Q: What does r2SCAN+U give for CoIrO3 (C2/m)?
A: The magnetic moment per atom is 0.0 μB/atom.

Q: What does DFT-HSE06 give for Na15Zr8O24F (Cm, No. 8)?
A: The magnetic moment per atom is 0.0 μB/atom.

Task: estimate the DFT-r2SCAN result for RbK5Si6B18 (P-3m1).
Answer: magnetic moment per atom 0.0 μB/atom

Task: estimate the r2SCAN+rVV10 result for MoTcBr7 (C2/m, No. 12).
Answer: magnetic moment per atom 0.0 μB/atom

Task: estimate the r2SCAN+U result for LaMnHfO5 (P31m, No. 157).
Answer: magnetic moment per atom 0.0 μB/atom

Q: What does DFT-r2SCAN give for SrZr2O5 (Fddd)?
A: The magnetic moment per atom is 0.0 μB/atom.

Task: estimate the DFT-r2SCAN result for Ca2PdGa7 (P-4m2, No. 115).
Answer: magnetic moment per atom 0.0 μB/atom

Q: What does r2SCAN+D4 give for GeSb2Po2Te2 (R-3m, No. 166)?
A: The magnetic moment per atom is 0.0 μB/atom.

Q: What does DFT-r2SCAN give for Sr2RuIO6 (R-3) (remark: the magnetic order is undecided)?
A: The magnetic moment per atom is 0.1 μB/atom.

Task: estimate the r2SCAN+rVV10 result for VTeF (P2/m, No. 10) (remark: the magnetic order is undecided).
Answer: magnetic moment per atom 0.7 μB/atom

Task: estimate the DFT-r2SCAN result for Al3B8 (Fmmm, No. 69).
Answer: magnetic moment per atom 0.0 μB/atom

Task: estimate the DFT-r2SCAN result for FeIrPd2 (P4/mmm, No. 123).
Answer: magnetic moment per atom 0.0 μB/atom